First-principles data

DFT-HSE06 gives manganese bismuth selenide (Bi2MnSe4) (C2/m, monoclinic) a hole mass in the heaviest direction of 0.92 m_e, a hole density of states mass of 0.70 m_e and an effective density of valence states at 300 K of 1.5e+19 per cm³. r2SCAN+rVV10 gives Y5Sb4S (Immm, orthorhombic) a mean Bader basin volume (Y) of 16.6 Å³, a mean Bader basin volume (Sb) of 41.0 Å³ and a mean Bader basin volume (S) of 31.4 Å³. DFT-r2SCAN gives Sr2LuNbO6 (P21/c) a volume of 14 Å³/atom. DFT-r2SCAN predicts that Hf5TiN5 (C2/m, monoclinic) has a states at the Fermi level of 0.34 per eV per atom.